{"formula": "VTa₃NbC₅", "sg": "R3m", "case": "neutral vacancy on the Ta sublattice (site 2 of 3), 40-atom supercell, elemental reference states", "xc": "SevenNet-0 (machine-learned potential)", "E_f [eV]": 4.03}
{"formula": "YCu6Ge2", "sg": "P4/mmm", "case": "neutral B interstitial, 36-atom cell, from the pure elements", "xc": "r2SCAN+rVV10", "E_f [eV]": 1.51}
{"formula": "Zr₆ZnSb₂", "sg": "P31m", "case": "neutral H interstitial defect, 27-atom supercell, elemental reference states", "xc": "HSE06", "remark": "doubtful: it includes the strain energy of another functional's geometry", "E_f [eV]": -0.80}
{"formula": "Cd2Hg2S3Te", "sg": "Pm", "case": "neutral Cd-on-Hg antisite (next to 3 S and 1 Te), 32-atom cell, from the pure elements", "xc": "SCAN", "remark": "doubtful: it includes the strain energy of another functional's geometry", "E_f [eV]": -1.05}
{"formula": "ordered CdS₀.₅Te₀.₅", "sg": "Pmn2₁", "case": "neutral Cu interstitial defect, 32-atom supercell, elemental reference states", "xc": "optB88-vdW", "remark": "doubtful: it includes the strain energy of another functional's geometry", "E_f [eV]": 1.82}
{"formula": "Nb2Mo3", "sg": "R-3m", "case": "neutral Mo vacancy (next to 2 Mo and 6 Nb), 35-atom cell, Nb-rich", "xc": "MACE-MPA-0 (machine-learned potential)", "E_f [eV]": 2.92}
{"formula": "FePtPdNi", "sg": "I4̄m2", "case": "neutral Pt-on-Pd antisite, 32-atom supercell, elemental reference states", "xc": "r²SCAN", "E_f [eV]": -0.37}
{"formula": "CaMg₃Al₈", "sg": "P3m1", "case": "neutral vacancy on the Al sublattice (site 4 of 4), 36-atom supercell, elemental reference states", "xc": "PBEsol+D3(BJ)", "remark": "doubtful: it includes the strain energy of another functional's geometry", "E_f [eV]": 0.87}